Calculated properties

| Formula | Symmetry | Method | Result |
|---|---|---|---|
| orthorhombic Ti₃AuN | Cmcm | r²SCAN | E_form -1.10 eV/atom |
| orthorhombic TiMo₃ | Immm | G0W0@r²SCAN | G0W0 electron lifetime at 2 eV 12.2 fs; mean free path for inelastic scattering of 2 eV electrons at the G0W0 level 5.6 nm; mean free path for inelastic scattering of 5 eV electrons at the G0W0 level 1.1 nm; τh at 2 eV (G₀W₀) 6.4 fs; inelastic scattering length of holes at 2 eV in the G0W0 approximation 1.8 nm |
| cubic La₃ZrO | Pm3̄m | r²SCAN+rVV10 | volumetric mass density 6.68 g/cm³; energy relative to the most stable decomposition products 86 meV per atom; cohesion energy 5.45 eV/atom; Fermi-level density of states 0.95 per eV per atom |
| tetragonal Fe₂Pt | I4₁/amd | G0W0@PBEsol | electron lifetime at 2 eV (G0W0 on PBEsol) 1.9 fs; hot-electron inelastic scattering length at 2 eV by G0W0 starting from PBEsol 0.6 nm; hot-electron inelastic scattering length at 5 eV by G0W0 starting from PBEsol 1.1 nm; PBEsol+G0W0 quasiparticle lifetime of holes 2 eV below the Fermi level 2.6 fs; PBEsol+G₀W₀ inelastic mean free path (IMFP) of 2 eV holes 0.6 nm; ratio of majority-spin to minority-spin electron inelastic mean free paths at 2 eV (G0W0 on PBEsol) 30.1 |